Computed values

Hf3ZrSeTe7 (Cm); rVV10; DOS near EF (about ±0.4 eV): 0.289 states/eV per atom
L12 FePd3; HSE12; DOS near EF (about ±0.4 eV): 0.343 states/eV per atom; spin polarisation near the Fermi level: -26.61 %; largest atomic spin magnetic moment: 3.903 μ_B [experiment: ordered moment 2.73 μB (AuCu3 type, for Fe, literature value, atomic order possibly incomplete)]
hP12-tungsten diboride, Ga-for-B substitution (site 1 of 3), 12.5% Ga; HSE06; DOS near EF (about ±0.4 eV): 0.301 states/eV per atom
zirconium tantalum sulfide Zr4TaS10 (C2/m); rVV10; DOS near EF (about ±0.4 eV): 0.300 states/eV per atom; modulus of rigidity (Hill average): 25.65 GPa; polycrystalline Young's modulus (Hill): 63.65 GPa; Poisson's ratio (Voigt–Reuss–Hill average): 0.241
Ta-Mo compound TaMo2 (I4/mmm), Mn-for-Mo substitution, 1 in 18; r²SCAN; DOS near EF (about ±0.4 eV): 0.443 states/eV per atom
Bi3SeS3 (P21/m); mBEEF (remark: doubtful); DOS near EF (about ±0.4 eV): 0.229 states/eV per atom
PdNi2Si2 (P4/mbm), neutral Ni vacancy, 30-atom cell; PBEsol; DOS near EF (about ±0.4 eV): 0.200 states/eV per atom
titanium gallium silicide Ti6GaSi (P-6m2), As-for-Si substitution, 1 in 6; PBEsol; DOS near EF (about ±0.4 eV): 0.988 states/eV per atom